{"formula": "first transition state in the aqueous cleavage of the Si-O bond of Si(CH3)2-O in the ring Si(CH3)2O(SiH2O)2 (a cluster model of a low-k organosilicate) by F⁻", "case": "3 further explicit waters, etchant at 1 mol/L, associative path; at this point: Si-F forms", "xc": "B3LYP-D4/C-PCM", "d(Si–O) for the bond to the leaving group [Å]": 1.681, "imaginary-mode frequency ν_i (magnitude) [1/cm]": 96, "Si-F distance (forming bond) [Å]": 2.142, "attack angle relative to the bond to the leaving group [°]": 81}
{"formula": "the intermediate in the aqueous cleavage of the Si-O bond of Si(CH3)3-OSi(OH)3 (a cluster model of a silylated oxide or low-k film) by F⁻ with NH4⁺", "case": "3 further explicit waters, etchant at 1 mol/L, its parts already together, associative path; at this point: adduct", "xc": "B3LYP-D4/C-PCM", "d(Si–O) for the bond to the leaving group [Å]": 1.860, "new Si–F bond length [Å]": 1.952, "new bond–leaving group bond angle [°]": 174}
{"formula": "SiO2 model cluster Si(OH)3-OSi(OH)3 at the second transition state of its silicon–oxygen bond scission by HF in aqueous medium", "case": "3 further explicit waters, etchant at 1 mol/L, associative path; at this point: H transfer", "xc": "B3LYP-D4/C-PCM", "d(Si–O) for the bond to the leaving group [Å]": 1.844, "imaginary-mode frequency ν_i (magnitude) [1/cm]": 541}
{"formula": "intermediate in the aqueous cleavage of the Si-O bond of Si(CH2NH2)(OH)2-OSiH3 (a cluster model of a low-k film or a silane's monolayer) by water", "case": "3 further explicit waters, in pure water, associative path; at this point: adduct", "xc": "B3LYP-D4/C-PCM", "d(Si–O) for the bond to the leaving group [Å]": 1.771}
{"formula": "second transition state in the aqueous cleavage of the Si-O bond of Si(CH3)(OH)2-OSiH3 (a cluster model of a low-k organosilicate) by H2SO4", "case": "3 further explicit waters, etchant at 1 mol/L, its parts already together, associative path; at this point: Si-O breaks and H transfer", "xc": "B3LYP-D4/C-PCM", "d(Si–O) for the bond to the leaving group [Å]": 1.864, "imaginary-mode frequency ν_i (magnitude) [1/cm]": 523}
{"formula": "the first transition state in the aqueous cleavage of the Si-O bond of Si(OH)3-OPO(OH)2 (a cluster model of phosphosilicate glass) by HF", "case": "3 further explicit waters, etchant at 1 mol/L, associative path; at this point: Si-F forms and H transfer", "xc": "B3LYP-D4/C-PCM", "d(Si–O) for the bond to the leaving group [Å]": 1.668, "imaginary-mode frequency ν_i (magnitude) [1/cm]": 192, "Si-F distance (forming bond) [Å]": 2.128, "attack angle relative to the bond to the leaving group [°]": 84}
{"formula": "first transition state in the aqueous cleavage of the Si-O bond of SiF3-OSO2OH (a cluster model of SiO2 in sulfuric acid) by HF with H3O⁺", "case": "3 further explicit waters, etchant at 1 mol/L, its parts already together, associative path; at this point: Si-F forms and H transfer", "xc": "B3LYP-D4/C-PCM", "d(Si–O) for the bond to the leaving group [Å]": 1.633, "imaginary-mode frequency ν_i (magnitude) [1/cm]": 216, "Si-F distance (forming bond) [Å]": 2.306, "attack angle relative to the bond to the leaving group [°]": 79}
{"formula": "transition state in the aqueous cleavage of the Si-O bond of Si(CH3)3-OSiH3 (a cluster model of a low-k organosilicate) by water (helped by NH3)", "case": "3 further explicit waters, etchant at 1 mol/L, direct path with no adduct; at this point: Si-O forms, Si-O breaks and H transfer", "xc": "B3LYP-D4/C-PCM", "d(Si–O) for the bond to the leaving group [Å]": 1.888, "imaginary-mode frequency ν_i (magnitude) [1/cm]": 888, "Si-O distance (forming bond) [Å]": 2.024, "attack angle relative to the bond to the leaving group [°]": 176}
{"formula": "second intermediate in the aqueous cleavage of the Si-O bond of Si(OH)3-OSiH3 (a cluster model of SiO2) by HF with H3PO4", "case": "3 further explicit waters, etchant at 1 mol/L, its parts already together, associative path; at this point: adduct", "xc": "B3LYP-D4/C-PCM", "d(Si–O) for the bond to the leaving group [Å]": 1.909, "new Si–F bond length [Å]": 1.686, "new bond–leaving group bond angle [°]": 177}
{"formula": "first transition state in the aqueous cleavage of the Si-O bond of SiH(OSiH3)2-OSiH3 (a cluster model of hydrogen silsesquioxane) by water", "case": "3 further explicit waters, in pure water, associative path; at this point: Si-O forms", "xc": "B3LYP-D4/C-PCM", "d(Si–O) for the bond to the leaving group [Å]": 1.663, "imaginary-mode frequency ν_i (magnitude) [1/cm]": 77, "Si-O distance (forming bond) [Å]": 2.241, "attack angle relative to the bond to the leaving group [°]": 85}
{"formula": "gaseous SiOClBr⁻", "case": "doublet, anion of: bromochlorooxosilicon", "xc": "ωB97X-D3(BJ)", "distance between the silicon and oxygen atoms [Å]": 1.542, "distance between the silicon and chlorine atoms [Å]": 2.154, "distance between the silicon and bromine atoms [Å]": 2.342, "angle subtended at Si by Br and Cl [°]": 100, "angle subtended at Si by Br and O [°]": 115, "angle subtended at Si by Cl and O [°]": 115}
{"formula": "gas-phase reaction Si(CH3)3(OCH3) + SiH(NH2)3 → SiH(CH3)3 + Si(NH2)3(OCH3)", "case": "second reactant: a molecular model of a hydride on nitride; surface modeled: silicon nitride", "xc": "ωB97X-D3(BJ)", "length of the reacting Si–O bond in the first reactant [Å]": 1.66, "Si–O Mayer bond order in the first reactant (reacting bond)": 1.12, "q(Si) (Hirshfeld, reactant 1) [e]": 0.43, "d(Si–H) of the reacting bond in the second reactant [Å]": 1.49, "MBO of the reacting Si–H bond in reactant 2": 0.95, "charge on the silicon centre in the second reactant by Hirshfeld partitioning [e]": 0.42}
{"formula": "second transition state in the aqueous cleavage of the Si-O bond of Si(OH)3-OH by HF2⁻", "case": "3 further explicit waters, etchant at 1 mol/L, associative path; at this point: 2 H transfers", "xc": "B3LYP-D4/C-PCM", "d(Si–O) for the bond to the leaving group [Å]": 1.773, "imaginary-mode frequency ν_i (magnitude) [1/cm]": 604}
{"formula": "transition state 2 for aqueous-phase rupture of the Si–O bond by H₂O with H2SO4 assistance in a Si(OSiH3)F2-OSiH3 cluster representing SiO2", "case": "3 further explicit waters, etchant at 1 mol/L, its parts already together, associative path; at this point: 2 H transfers", "xc": "B3LYP-D4/C-PCM", "d(Si–O) for the bond to the leaving group [Å]": 1.780, "imaginary-mode frequency ν_i (magnitude) [1/cm]": 493}
{"formula": "first transition state in the aqueous cleavage of the Si-O bond of Si(OSiH3)F2-OSiH3 (a cluster model of SiO2) by water (helped by NH4⁺)", "case": "3 further explicit waters, etchant at 1 mol/L, associative path; at this point: Si-O forms", "xc": "B3LYP-D4/C-PCM", "d(Si–O) for the bond to the leaving group [Å]": 1.624, "imaginary-mode frequency ν_i (magnitude) [1/cm]": 167, "Si-O distance (forming bond) [Å]": 2.261, "attack angle relative to the bond to the leaving group [°]": 82}
{"formula": "transition state in the vapor-phase reaction of Si(OCH3)3(CH2CH2CH3) and Si(OH)(OSiH3)3 (product Si(OCH3)2(CH2CH2CH3)(OSi(OSiH3)3), byproduct CH3OH)", "case": "singlet path; second reactant: a molecular model of a lone silanol; surface modeled: silica", "xc": "ωB97X-D3(BJ)", "breaking Si–O bond length [Å]": 1.78, "Mayer bond order for the Si-O bond being cleaved": 0.85, "breaking H–O bond length [Å]": 1.27, "Mayer bond order for the H-O bond being cleaved": 0.34, "Si-O distance (forming bond) [Å]": 1.99, "MBO of the forming Si–O bond": 0.62}